Calculated properties

MgFeCr4O8 [#216] by derived from displacements and Berry phases for the dielectric response (r2SCAN+U) => average frequency of the IR-active modes 263 cm^-1
GaAl2P3 [#44] by HSE => calculated band gap E_g 2.28 eV
Sr2CoSi2O7 [#113] by HSE06, on the structure from r2SCAN+U => ion-clamped dielectric constant 2.80
IrAg7 [#225] by r2SCAN, with independent particles => imaginary refractive index k of the film at 365 nm 2.49, Re(ñ) of the film at 365 nm 1.32
Ta2NbB2 [#127], (100)-oriented surface by r²SCAN => electron work function 4.12 eV
ZrTe5 [Cmcm] by r2SCAN+rVV10 => net magnetic moment μ 0.00 Bohr magnetons per atom
TaRu3 [#221], (221)-oriented surface by r²SCAN => specific surface energy 2.78 J m-2
Mg2ZnSeS2 [#36] by Boltzmann equation in r2SCAN+rVV10 => proportion of κ_L due to wave-like phonon tunnelling at room temperature (Boltzmann equation, r2SCAN) 1.36 %, ratio of maximum to minimum directional lattice thermal conductivity at room temperature from the Boltzmann transport equation with the r2SCAN functional 1.23, lattice contribution to the thermal conductivity along the least conducting axis at room temperature, calculated by solving the BTE with the r²SCAN functional 10.22 W/m-K, mean relative phonon linewidth at room temperature (BTE, r2SCAN) 1.01 %, direction-averaged lattice thermal conductivity κ_L at room temperature from dispersion-corrected r2SCAN 11.1 W/m-K
Ca2ScSbO6 [#14], temperature: 300 by Boltzmann equation in the hybrid HSE06 => average κ_L at room temperature (HSE06, BTE) 6.70 W/m-K, min. principal κ_L (300 K, BTE, HSE06) 6.48 W/m-K, ratio of largest to smallest principal lattice thermal conductivity at room temperature from the phonon Boltzmann equation at the HSE06 level 1.09, phonon ⟨Γ/ω⟩ at room temperature (HSE06, BTE) 1.89 %, off-diagonal share of the lattice thermal conductivity at room temperature in an HSE06 BTE calculation 8.08 %
Hf4Al5 [I4/mmm], (101) surface by r²SCAN => electron work function 3.99 eV
CsTlCaO3 [#63] by r²SCAN => formation enthalpy -1.78 eV/atom
Fe5Al6 [I4/mmm] by r²SCAN => ratio of the second-largest to the largest principal plasma energy 1, planar-surface α_s 50 %, light transmittance τ_v of a layer of thickness 10 nm under daylight illumination 31 %, Q_LSP (−ε′/ε″) at 633 nm 0.00, reflectivity at 633 nm 48 %, reflectance difference between polarizations at 633 nm 4 points
Ag2ZrTeO6 [#148] by HSE => calculated band gap E_g 3.48 eV
NaCu2PSe4 [I-42m], (101) surface by r²SCAN => specific surface energy 0.23 J m-2
Hf2TiO6 [Pbcn] by r2SCAN, harmonic => frequency of the lowest-lying optic mode at the Brillouin-zone centre (r²SCAN, imaginary taken as negative) 63 cm^-1, max. phonon frequency at q = 0 (r2SCAN, without NAC) 820 cm^-1, minimum r2SCAN phonon frequency at cell-doubling zone-boundary points (negative if imaginary) 37 cm^-1, largest-magnitude imaginary frequency in the r2SCAN phonon spectrum (shown as negative, 0 if none) 0 cm^-1, highest phonon frequency calculated with r2SCAN 822 cm^-1, avg. phonon freq. (DFT, r2SCAN) 369 cm^-1
C15 TaV2 [Fd-3m] by r2SCAN, for the best-conducting or the mean polarisation (remark: above a zero of ε1 at 0.62 eV that is too damped to count) => E_pl of the lowest plasmon mode (best-conducting or average polarization) 20.75 eV
PdSbSe [#198] by LDA => formation enthalpy -0.46 eV/atom
TaAl2 [#62] by r²SCAN => atomic volume 16.0 Å³/atom
Sc3SeS2 [#194] by GGA-PBEsol => theoretical density 4.31 g/cm3, formation energy ΔE_cp relative to the most competing phases 31 meV per atom, density of states at the Fermi energy 0.64 per eV per atom
Li2PdH2 [I4/mmm] by r²SCAN => ρ_ph(300 K) along the best-conducting direction (r2SCAN, SOC-corrected where applicable) 7.42 μΩ·cm
Cr23C6-type Fe23B6 [Fm-3m] by r²SCAN => compression modulus 191 GPa
Mg2AuInS4 [#8], (31-1)-oriented surface by r²SCAN (remark: perhaps lowered by a distortion) => specific surface energy 0.40 J m-2
ZrFeSi [#62] by r²SCAN => modulus of rigidity (G) 98 GPa, Young modulus 241 GPa
Mg2HgZn2Se5 [#119] by r²SCAN => net magnetic moment μ 0.00 Bohr magnetons per atom
GaSiO3 [#162] by r²SCAN => theoretical density 4.24 g/cm3, formation energy ΔE_cp relative to the most competing phases 59 meV per atom, cohesive energy (E_coh) 5.67 eV/atom
Li4Fe(P3O9)2·4H2O [#2] by r2SCAN+U => phonon mean free path at 50% cumulative lattice thermal conductivity at room temperature (BTE, r2SCAN+U) 14.6 nm, four-phonon contribution to the total scattering rate of heat-carrying phonons at room temperature (BTE, r2SCAN+U) 19.1 %
SiSeS [#14], temperature: 300 by Boltzmann equation in the hybrid HSE06+D3 => average κ_L at room temperature (HSE06, BTE) 3.50 W/m-K, min. principal κ_L (300 K, BTE, HSE06) 1.03 W/m-K, ratio of largest to smallest principal lattice thermal conductivity at room temperature from the phonon Boltzmann equation at the HSE06 level 6.12, phonon ⟨Γ/ω⟩ at room temperature (HSE06, BTE) 0.90 %, off-diagonal share of the lattice thermal conductivity at room temperature in an HSE06 BTE calculation 2.00 %
YAlCO [#186] by r²SCAN => atomic volume 13.4 Å³/atom
BaIn2Te2S2 [#66] by AMSET without the carriers' screening of phonons (r2SCAN's bands fitted to HSE06's, with spin-orbit coupling) => μ_n at 600 K from AMSET 8 cm²/(V s), AMSET power factor at 600 K and optimal electron doping 6.4 μW/(cm K²), thermoelectric power from AMSET for 10¹⁹ electrons/cm³ at 600 K -403 uV/K, peak n-type ZT at 600 K with an assumed lattice thermal conductivity 0.29, μ_e (AMSET, 600 K, second-best axis) 9 cm²/(V s), 1/τ_POP (electrons, pure crystal, 600 K) 326.1 per ps
Nb2O5 [#65] by r²SCAN => theoretical density 4.56 g/cm3, formation energy ΔE_cp relative to the most competing phases 29 meV per atom, cohesive energy (E_coh) 6.73 eV/atom; vs experimental value: Nb2O5 (phase not stated): density 4.55 g/cm³, cohesive energy 6.79 eV per atom
SrCa(O2)2 [#123] by r²SCAN => atomic volume 13.0 Å³/atom
Ca3SnTe4 [#166] by r²SCAN => theoretical density 4.76 g/cm3, formation energy ΔE_cp relative to the most competing phases 25 meV per atom, cohesive energy (E_coh) 3.81 eV/atom